First-principles data

## Li2PtCa (space group No. 123)
BLYP results
remark: doubtful
mean Fermi velocity: 5.023 10⁵ m/s

## GeSb4Se7 (space group No. 164)
r2SCAN+rVV10 results
remark: doubtful: the gap is so narrow that the bands may be inverted
mean electron mass: 0.14 m_e